Simulation summary

amorphous indium gallium zinc oxide with an atomic ratio of In:Ga:Zn = 1:1:2, Zn atom (bonded to 4 O; 3.07 Å from the defect) at an O vacancy holding one H (charge -1; as H on metal; the missing O was bonded to 1 In, 1 Ga and 1 Zn; nearest metals Ga at 1.7 Å, In at 2.2 Å, Zn at 2.4 Å, Zn at 3.1 Å and Zn at 3.2 Å) by LAK on r2SCAN geometries (remark: such values missed their lab check; a learned potential made the glass; it may ionize in a larger cell; metals trap two of the electrons, and in HSE06 such forms are almost never as stable as charge +1) => quadrupole coupling C_Q of ⁶⁷Zn -28.5 MHz
normal As–As bond in the vicinity of the GaAs(001)/Al2O3 interface (GaAs with As termination), 1.0 Å into the GaAs from interface 1, the upper As-terminated (001) face of GaAs against Al2O3 by HSE06 hybrid DFT (remark: one site in one model; one charge is only metastable; this method missed its lab check) => transition level above valence band of GaAs (0/-1) 1.53 eV
zinc blende SiGe, interstitial Mn, an ordered alloy, charge 0, spin 3/2, about C3v symmetry, nucleus: Si with 4 Ge at 2.40 Å, 9.91 Å from the atom with the most spin, mean of 3 alike by r2SCAN on HSE06 geometries (remark: the ground state is unsure) => net spin on the atom (in its Voronoi cell) -0.001 electrons
tetragonal SrTiO3 (space group I4/mcm), Ir on Ti's site, charge 0, spin 1/2, about C1 symmetry, nucleus: Sr with 12 O at 2.65 to 2.87 Å, 3.38 Å from the atom with the most spin by r2SCAN on HSE06 geometries (remark: some of the distortion may be the host's own; the isotropic part lacks core polarization) => isotropic ⁸⁷Sr hyperfine coupling a -0.58 MHz, axial ⁸⁷Sr hyperfine coupling b (A∥ = a + 2b) -0.15 MHz
fluorinated (111) facet of bixbyite In2O3 carrying 3.4 F per square nanometre, ligand transfer F* + AlCl(CH3)2 → Cl* + AlF(CH3)2, which hands Cl to a top In atom (originally bonded to 3 O and 3 F), 1.78 nm² cell by ωB97M-V//r2SCAN+rVV10 (remark: r2SCAN+rVV10 missed its lab check on barriers; a higher saddle may lie on the way; a lower path may exist; a more strongly bound state lies off this path; the reagent may bind far more strongly at the surface's O; the saddle may be that of another motion) => overall barrier (largest rise from any state to a later one, desorption included) 2.23 eV
rutile SnO2 (space group P42/mnm), defect pair of an O vacancy defect and Zn incorporated on the Sn sublattice, in its lowest form at each charge by r2SCAN meta-GGA (remark: not checked against measurements) => relaxation volume (charge 0) 0.4 Å³, slope of the formation energy with tensile biaxial strain in the (001) plane (charge 0) -10 meV/%, slope of the formation energy with tensile strain under uniaxial stress along [100] (charge 0) -2 meV/%
Sn-for-Ti substitution at the (113) twin boundary of C54-TiSi2, 1.4 solute atoms per nm², with a the shortest axis and c the longest by r2SCAN meta-GGA => shortest Sn-Si distance 2.72 Å, shortest Sn-Ti distance 2.84 Å, Bader charge of the Sn solute 0.17 e, expansion normal to the boundary, relative to the clean one 0.13 Å
BeSe (space group F-43m), in shear on (111) along [11-2], other stresses relaxed by RPBE => true shear stress (at 1.4% shear strain) 0.61 GPa, true shear stress (at 3.5% shear strain) 1.47 GPa, true shear stress (at 7% shear strain) 2.78 GPa, true shear stress (at 10.5% shear strain) 3.93 GPa, true shear stress (at 14% shear strain) 4.92 GPa, true shear stress (at 17.5% shear strain) 5.76 GPa
vitreous TiSi2O6, one CH4 molecule, at one cell's lowest site, centred 3.2 Å from the nearest atom of the undisturbed glass, closest contact H to O 2.72 Å by r2SCAN on r2SCAN+rVV10 geometries (remark: not checked against measurements; a learned potential made the glass) => solution energy (from the free gas, negative if bound) -0.12 eV
gaseous Bi(NH2)3, name: triamidobismuth by G0W0@ωB97X-D3(BJ)//ωB97X-D3(BJ) (remark: not checked against measurements) => binding energy of occupied level 2 (counted from the highest, with levels of like energy grouped) 9.8 eV, binding energy of occupied level 3 (counted from the highest, with levels of like energy grouped) 11.1 eV, binding energy of occupied level 4 (counted from the highest, with levels of like energy grouped) 12.5 eV, binding energy of occupied level 5 (counted from the highest, with levels of like energy grouped) 15.7 eV, binding energy of occupied level 6 (counted from the highest, with levels of like energy grouped) 18.4 eV, binding energy of occupied level 7 (counted from the highest, with levels of like energy grouped) 25.5 eV
NH2/NH-terminated β-Si3N4(0001) (6.0 NH2 nm⁻², 6.0 NH nm⁻²), band of the N-H stretch of weakly hydrogen-bonded NH bonded to two Si (2 modes per cell) at the reacting site before the step Ru(dmbd)(CO)3 → Ru(dmbd)(CO)2* + CO (dmbd = 2,3-dimethylbutadiene), 1.5 nm² cell by DFT (PBEsol) (remark: such values missed their lab check in r2SCAN+rVV10) => harmonic wavenumber (intensity-weighted mean) 3161 cm-1
pristine Ta(110) surface, reaction F* + SiF3* → SiF4 (ligand's removal by a reducing agent's fragment; following SiF4 → SiF3* + F*; the grafted Si is bonded to three Ta of the surface), 1.23 nm² cell by r2SCAN+rVV10 (remark: not checked against measurements; other bonds change too) => reverse barrier (from the adsorbed products) 1.05 eV
Ir(111) surface with a 1/4 ML (2×2) oxygen overlayer in fcc hollow sites, C atom (bonded to 2 H, N and C) of intact adsorbed HNEtMe, coverage 0.98 per nm² by RPBE ΔSCF on r2SCAN+rVV10 geometries (remark: not checked against measurements) => core-level C 1s binding-energy shift (relative to C bonded to 2 H, N and C in gaseous HNEtMe, after adding the adsorbate-free surface's work function) -0.53 eV
ferroelectric orthorhombic HfO2, defect pair of La incorporated on the Hf sublattice and La incorporated on the Hf sublattice, charge -1, spin 1/2, about C1 symmetry, nucleus: La with 8 O at 2.22 to 3.01 Å, part of the defect, 6.37 Å from the atom with the most spin by HSE06 hybrid DFT (remark: this charge is never the stable one; the defect's images may have set the spin's place; the electron may be partly the host's own; the isotropic part lacks core polarization) => isotropic ¹³⁹La hyperfine coupling a -0.65 MHz, axial ¹³⁹La hyperfine coupling b (A∥ = a + 2b) 0.15 MHz
α-cristobalite SiO2(101) with 4.9 single silanols per nm², N atom (in C8H21HfN2; bonded to 2 C and Hf; one of 2 alike) of the adsorbed product of the step O-Hf(NEt2)3* → O-HfH(NEt2)2* + EtN=CHMe (earlier: Hf(NEt2)4 binds at O-H and loses NEt2 as HNEt2), coverage 0.61 per nm² by HSE06 ΔSCF on r2SCAN+rVV10 geometries (remark: not checked against measurements; the product may have lower forms) => core-level N 1s binding-energy shift (relative to N bonded to 2 C and Hf in gaseous Hf(NEt2)4) 0.08 eV
the reaction Ti(N(CH3)2)Cl* → TiCl* + N(CH3)2* on Si/Ti-terminated Ti5Si3(0001) by r2SCAN+rVV10//rev-vdW-DF2 (remark: this method puts whole depositions too far uphill; run without spin, with rev-vdW-DF2's change with spin added; the program warned about an electronic state) => reaction energy (each species adsorbed separately) -0.05 eV